Computed values

With DFT (r2SCAN), we obtain for SnIrNiTi (I-4m2) (fixed TiIrRhSn cell) (remark: doubtful: the average over energy may be far from the value at the Fermi level itself, and can even change the other way) an electronic density of states near the Fermi level (within about 0.2 eV) of 0.260 states/eV per atom, a mean magnitude of the group velocity on the Fermi surface of 2.476 10⁵ m/s and a spin polarization near the Fermi level of 36.27 %.
Calculations on full-Heusler Ga2IrLi with DFT (r2SCAN) yield an electronic density of states near the Fermi level (within about 0.2 eV) of 0.355 states/eV per atom, a mean magnitude of the group velocity on the Fermi surface of 8.731 10⁵ m/s, a Drude plasma energy ħω_p averaged over directions of 7.530 eV and a ρ_0λ averaged over transport directions of 8.297 10⁻¹⁶ Ω m².
With hybrid DFT (HSE06), we obtain for Sn2Ir2Cd (P-3m1) (+3% isotropic strain within the (0001) plane) an electronic density of states near the Fermi level (within about 0.2 eV) of 0.388 states/eV per atom, a strain energy E_s of 24.08 meV/atom and an average in-plane normal stress (+ tensile, − compressive) of 6.194 GPa.
With OFR2, we obtain for rock-salt zirconium mononitride (+1.6% isotropic strain within the (110) plane) an electronic density of states near the Fermi level (within about 0.2 eV) of 0.336 states/eV per atom, a mean magnitude of the group velocity on the Fermi surface of 9.903 10⁵ m/s, a strain energy E_s of 8.633 meV/atom and an average in-plane normal stress (+ tensile, − compressive) of 7.474 GPa.
With hybrid DFT (HSE06), we obtain for CaAu4Sb2 (R-3m) an electronic density of states near the Fermi level (within about 0.2 eV) of 0.152 states/eV per atom.
With r2SCAN-L, we obtain for Ir4ScSr (F-43m) an electronic density of states near the Fermi level (within about 0.2 eV) of 0.903 states/eV per atom.
With BLYP, we obtain for β-lithium aluminide (+2.25% isotropic strain within the (110) plane) an electronic density of states near the Fermi level (within about 0.2 eV) of 0.181 states/eV per atom, a mean magnitude of the group velocity on the Fermi surface of 5.379 10⁵ m/s, a strain energy E_s of 5.028 meV/atom and an average in-plane normal stress (+ tensile, − compressive) of 2.130 GPa.
With DFT (PBEsol), we obtain for AgTi2 (I4/mmm) (+2% [100] uniaxial strain, lateral dimensions fixed) an electronic density of states near the Fermi level (within about 0.2 eV) of 0.708 states/eV per atom, a mean magnitude of the group velocity on the Fermi surface of 3.247 10⁵ m/s, a strain energy E_s of 3.624 meV/atom and a σ (uniaxial, tension positive) of 3.710 GPa.